First-principles data

Calculations on the (11-20) surface of NiFe [R-3m] (8.8 Å film) with MACE-MPA-0 (machine-learned potential) yield a surface energy of 2.5 J/m².

With DFT (PBEsol), we obtain for the (010) face of Ti2N2O [No. 36] (film 12.0 angstroms in thickness) a surface energy of 1.4 J/m².

With DFT (PBE), we obtain for the (010) face of Hf2ZrTiO8 [No. 35] (film 3.4 angstroms in thickness) a surface energy of 1.9 J/m².

With PET-OMAD-S (machine-learned potential), we obtain for the (100) surface of YPt2Ga2 [I4/mmm] (6.2 Å film) a surface energy of 1.4 J/m².

Calculations on the (010) face of scotlandite (PbSO3) (film 5.4 angstroms in thickness) with DFT (r2SCAN) yield a surface energy of 0.4 J/m².

With DFT (PBEsol), we obtain for the (001) face of Ti3CN2 [No. 71] (film 13.5 angstroms in thickness) a surface energy of 2.9 J/m².

Calculations on the (11-20) face of Li2TaSbO6 [No. 148] (film 7.8 angstroms in thickness) with MACE-MPA-0 (machine-learned potential) yield a surface energy of 1.2 J/m².

With DFT (r2SCAN), we obtain for the (100) surface of CoNi2Si6 [I4/mmm] (3.8 Å film) (remark: doubtful: it includes the strain energy of another functional's geometry) a surface energy of 1.6 J/m².

With DFT (LDA), we obtain for the (11-20) surface of NbWC [P3m1] (7.7 Å film) (remark: doubtful: it includes the strain energy of another functional's geometry) a surface energy of 3.8 J/m².

With PW91, we obtain for the (11-20) face of RuRh [No. 166] (film 8.0 angstroms in thickness) (remark: doubtful: it includes the strain energy of another functional's geometry) a surface energy of 2.6 J/m².

With DFT (PBE), we obtain for the (100) surface of WMoSi4 [C2/m] (4.1 Å film) a surface energy of 2.2 J/m².

Calculations on the (100) surface of tetragonal LaVO4 [I41/amd] (3.8 Å film) with WC yield a surface energy of 0.5 J/m².